Calculated properties

the scandium indium aluminum nitride ScInAlN3 [C2/c, no. 15] was studied in r²SCAN, where its m_h* (harmonic average over directions) equals 0.621 m0.
Na2ScSbSe4 [P2/m] was studied in SG4 (remark: doubtful), where its m_h* (harmonic average over directions) equals 0.322 m0.
Within GGA-PBEsol, MgCdTeS [Cm, no. 8] (remark: doubtful) is found to have a m_h* (harmonic average over directions) of 0.608 m0.
Within GGA-PBEsol, MgCd5S2Se4 [Cm, no. 8] is found to have a m_h* (harmonic average over directions) of 0.259 m0.
Within MS0, CsAuSe2S [C2/c, no. 15] (remark: doubtful) is found to have a m_h* (harmonic average over directions) of 1.058 m0.
Within GGA-PBEsol, the titanium manganese oxide TiMnO4 [P2/c, no. 13] (remark: not the ground state) is found to have a m_h* (harmonic average over directions) of 1.784 m0, a Voigt–Reuss–Hill shear modulus of 111.4 GPa, a Young's modulus E in the Hill approximation of 287.9 GPa, a highest spin moment of any atom of 2.456 μB, a Poisson's ratio ν_H in the Hill approximation of 0.292 and a longitudinal wave speed c_L in a polycrystal of 8.863 km s⁻¹.
the sodium lithium magnesium telluride NaLiMgTe2 [Cm, no. 8] was studied in DFT-LDA, where its m_h* (harmonic average over directions) equals 0.598 m0.
the niobium vanadium oxide NbVO5 [P4/nmm, no. 129] was studied in optPBE-vdW, where its m_h* (harmonic average over directions) equals 2.151 m0.